Simulation summary

| Compound | System | Method | Remark | Average ΔE of reaction per molecule [eV] |
|---|---|---|---|---|
| OH-terminated amorphous HfO2 (6.7 OH nm⁻²) | full inhibitor layer of CF3C2H4SH (bound by CF3C2H4SH + OH* → C3H4SF3* + H2O), 1.19 nm² supercell, coverage of 3.3 molecules/nm² | optB88-vdW//r2SCAN+rVV10 | r2SCAN+rVV10 missed its lab check on layers' densities and losses; one patch of a glass that a learned potential made | -0.23 |